Calculated properties

At the r2SCAN meta-GGA level, a (10-12)-oriented PdSrAs surface [P63/mmc] shows a C adsorption energy (r2SCAN) of 3.17 eV, a ΔE_ads(CH3) at the r²SCAN level of 0.56 eV and an E_ads(C) − E_ads(CH3) (r²SCAN) of 2.61 eV.
According to r2SCAN meta-GGA, MnZrGe2 [Pbam] has a largest atom-resolved magnetic moment of 3.11 μ_B, a net magnetization of 0.00 T, a spin polarization ratio at the Fermi energy (absolute value) of 0.00 % and a min(E_non-FM) − EFM of -26 meV per magnetic atom.
According to the study of doping limits (r2SCAN, against HSE06's band edges), ordered Ta0.5Nb0.5O2 [I41/a] has a Fermi-level limit for hole doping, measured upward from the top of the valence band of 0.91 eV.
At the r2SCAN meta-GGA level, Fe2Mn5 [C2/m] (remark: the magnetic order is undecided) shows a magnetization M of 0.0 μB per atom.
At the r2SCAN meta-GGA level, the (001) surface of Nb7B4C4 [Immm] (remark: on (001), O next to Nb, H to C) shows a r²SCAN co-adsorption energy of adjacent H2O fragments of -0.25 eV.
According to r2SCAN meta-GGA, VTa2C3 [P-3m1] has a magnetization M of 0.0 μB per atom.
According to HSE06 hybrid DFT, Fe8BeLi16B7O32 [C2] has a mean atomic volume of 9 A^3/atom.
According to r2SCAN meta-GGA, a (110)-oriented InSr3O surface [Pm-3m] has a work function of 2.3 eV.